compound & space group & case & theory & remark & result \\
\hline
MgZn2WN4 & I-42m & - & GGA-PBEsol & - & conduction-band effective mass 0.60 m₀ \\
CdZn5O6 & Pm, #6 & - & HSE & - & calculated widest band gap in the vicinity of the Fermi level 1.989 eV; calculated energy of the lowest unoccupied state relative to the highest occupied state 1.989 eV \\
TlInF3 & I4/mmm, #139 & (100) surface, 4.3 Å thick film & GGA-PBEsol & - & calculated Eg (direct) 3.532 eV \\
BaSrBiSbO6 & R3 & Pb substituting for Bi, 1 in 4 & r2SCAN+rVV10 & - & largest local magnetic moment (spin contribution) 0.175 μB \\
Mo3VS3Se5 & P3m1, #156 & - & rVV10 & - & DOS near EF (about ±0.4 eV) 0.246 states/eV per atom; spin polarisation of the electronic states near the Fermi level -23.48 %; largest local magnetic moment (spin contribution) 0.741 μB \\
Ruddlesden-Popper Ba2SnO4 & I4/mmm, #139 & Ru incorporated on the Sn sublattice (Ru_Sn), on 1 of 5 sublattice sites & HSE & - & substitution energy E_sub 1.92 eV \\
HfTi5Nb2N8 & I4/mmm, #139 & vanadium incorporated on the Ti sublattice (site 1 of 2), on 1 of 10 sublattice sites & r²SCAN & - & substitution energy E_sub 1.27 eV \\
B2 CoFe & - & Sc incorporated on the Co sublattice (Sc_Co), dopant: Sc, 12.5% & PBEsol+DMFT & - & max. long-lived d moment (PM state) 2.250 μB; largest instantaneous d-shell moment m_inst 2.574 μB \\
Ru2PtAg & R3m & - & BEEF-vdW & - & DOS near EF (about ±0.2 eV) 0.883 states/eV per atom; mean Fermi velocity ⟨vF⟩ 4.730 10⁵ m/s \\
CaAl4O7 & C2/c & - & HSEsol & - & calculated widest band gap in the vicinity of the Fermi level 5.859 eV; calculated energy of the lowest unoccupied state relative to the highest occupied state 5.859 eV \\
Y3PtZn2 & P-3m1, #164 & neutral Y vacancy (V_Y) (8-fold site), 36-atom host supercell, chemical potentials taken from the elemental phases & GGA-PBEsol & doubtful & energy of formation 2.37 eV \\
A15 Mo3Sn & Pm-3n, #223 & Pt incorporated on the Mo sublattice (Pt_Mo), on 1 of 24 sublattice sites & r²SCAN & - & unit-cell edge length a 5.098 Å; mean dopant-site bond length (CN = 14) 2.981 Å; lattice volume change on a per-atom basis 0.251 % \\